Calculated properties

Within vdW-DF3-opt1, YFe (P6₃/mmc) is found to have a theoretical band gap of 0.00 eV.
Within r2SCAN, SnC (R3m) is found to have a density of 6.742 g/cm³, a mean distance to the nearest neighbour of 2.186 Å, a lattice constant a of 3.570 Å, a lattice constant c of 70.00 Å and a mean distance from the Sn site to its 4 nearest neighbours of 2.187 Å.
Within r2SCAN, Sc₄Ag₂LiAl (R3̄m) is found to have a density of 4.446 g/cm³, a mean distance to the nearest neighbour of 2.941 Å, a lattice constant a of 4.831 Å, a lattice constant c of 23.81 Å and a mean distance from the Li site to its 8 nearest neighbours of 2.985 Å.
Within HSE06, ScPd₆Te (P4/mmm) is found to have a theoretical band gap of 0.00 eV.
FeOCl (P2/c) was studied in HSE06, where its largest spin moment on one atom equals 4.121 μB.
Within HSE06, ordered Ba₀.₂₅Ca₀.₇₅O (Cmmm) is found to have a theoretical band gap of 4.33 eV.
CsIBr6 (C2/m) was studied in LAK (remark: doubtful: it includes the strain energy of another functional's geometry), where its energy relative to the P-1 structure equals 38.55 meV/atom.
Within PET-OMat-S (machine-learned potential), Cu₃SbTe₄ (I4̄2m) (biaxially strained by +3% in the (001) plane) is found to have a volume of 29.0 Å³/atom.
Within r2SCAN, ordered Hf₀.₅Zr₀.₅Si₂C₃ (Cm) (biaxially strained by +2% in the (001) plane) is found to have an electron effective mass of 0.35 m_e.
RuIr₄Si₅ (Cmmm) was studied in PET-OMat-S (machine-learned potential) (remark: without LO-TO splitting), where its highest zone-center phonon equals 292 cm-1.
Hf₂VRu (P4/mmm) was studied in MACE-MPA-0 (machine-learned potential) (remark: not the ground state), where its bulk modulus equals 144 GPa.
Within HSE06, RbSbF₄ (C2) (remark: doubtful: it includes the strain energy of another functional's geometry) is found to have a formation energy of -2.60 eV/atom.
Within PBEsol, TiRhCu₂ (I4/mmm) (ε_[100] = +1.5%, uniaxial) is found to have a density of states within about 0.2 eV of the Fermi level of 0.416 states/eV per atom, a mean Fermi velocity of 3.841 10⁵ m/s, an energy relative to the unstrained cell of 1.004 meV/atom and a uniaxial stress, positive in tension of 1.927 GPa.
Within MACE-MPA-0 (machine-learned potential), Nb₃Mo₂Ru₅ (P4/mmm) is found to have a volume of 15.6 Å³/atom.
Zr₅MoCu₂ (I4/mmm) was studied in OFR2, where its density of states within about 0.2 eV of the Fermi level equals 1.198 states/eV per atom.
Within MACE-MPA-0 (machine-learned potential), CaPtO₃ (P6₃22) is found to have a formation energy of -1.69 eV/atom.